LaYPd4Ge2 in P-6m2 was studied in r²SCAN, where its mean Bader basin volume (La) equals 21.5 Å³, its mean Bader basin volume (Y) equals 14.9 Å³, its mean Bader basin volume (Pd) equals 20.4 Å³ and its mean Bader basin volume (Ge) equals 19.3 Å³. The Mössbauer signal from 119Sn nuclei in Ta₃V₃Sn₂ in R32, rhombohedral was studied in r²SCAN, where its isomer shift against CaSnO3 or SnO2 (Sn) equals 1.35 mm/s, its quadrupole splitting (Sn) equals -0.09 mm/s, its field gradient Vzz (Sn) equals 1.06 ×10²¹ V/m² and its field gradient's asymmetry (Sn) equals 0.31. Within HSE06, TiOF (titanium(III) oxyfluoride) in P2/m, monoclinic is found to have a theoretical least direct gap of 1.70 eV. CaLaZn₄ in Immm, orthorhombic was studied in r²SCAN, where its states at the Fermi level equals 0.71 per eV per atom. Nb5B2S2 in Cmce was studied in r²SCAN, where its volume equals 13.9 Å³/atom. C₁₆H₁₄CuO₆ in P2₁/c, monoclinic was studied in r²SCAN+rVV10, where its elastic constant (C44) equals 12.4 GPa, its elastic constant (C55) equals 5.9 GPa, its elastic constant (C66) equals 8.3 GPa, its elastic constant (C15) equals 2.8 GPa, its elastic constant (C25) equals 0.5 GPa and its elastic constant (C35) equals 0.1 GPa. Na₃O(NO₂) in I4cm, tetragonal was studied in r²SCAN, where its volume equals 12.9 Å³/atom. Within r²SCAN, Na₃InCr₂S₆ in C2/m, monoclinic is found to have an effective density of valence states at 300 K of 4.5e+19 per cm³, a distance to the next valence band of its spin of 0.00 eV and a distance to the valence top of the other spin of 0.20 eV.